TiNbGe4 (F222), at 5 GPa by DFT-PBE -> volume per atom 15.9 Å³ per atom
ordered Cd0.25Zn0.75S0.5Te0.5 (P-4m2), +1.6% biaxial strain in the (001) plane by Stillinger-Weber (force field) -> volume per atom 25.3 Å³ per atom